Within vdW-DF3-opt1, Sc2GeS (space group #166) is found to have a formation energy of -1.51 eV per atom.

Within SevenNet-l3i5 (machine-learned potential), LuKTe2 (space group #166) is found to have a formation energy of -1.37 eV per atom.

Within PBEsol, SnLu2 (space group #194) is found to have a formation energy of -0.53 eV per atom.

Within LDA, Pb6S2Se3Te (space group P2/m) (remark: doubtful: it includes the strain energy of another functional's geometry) is found to have a formation energy of -0.49 eV per atom.

Within PBEsol, Ga2In3ScN6 (space group #156) is found to have a formation energy of -0.42 eV per atom.

Within r²SCAN, SnSr4Te5 (space group #166) is found to have a formation energy of -1.66 eV per atom.

Sc3Li2Zn (space group P4/mmm) was studied in PBEsol, where its formation energy equals 0.02 eV per atom.

Within r2SCAN+rVV10, Sn2Pb3Se5 (space group #71) (remark: doubtful: it includes the strain energy of another functional's geometry) is found to have a formation energy of -0.57 eV per atom.

Au5Ta (space group #12) was studied in rev-vdW-DF2 (remark: doubtful: it includes the strain energy of another functional's geometry), where its formation energy equals 0.00 eV per atom.

Within r2SCAN+rVV10, SnScSbTe4 (space group #160) is found to have a formation energy of -0.63 eV per atom.

Within r²SCAN, RhAlTi2 (space group #123) is found to have a formation energy of -0.60 eV per atom.

Within LDA, PbTi5 (space group #65) (remark: doubtful: it includes the strain energy of another functional's geometry) is found to have a formation energy of -0.08 eV per atom.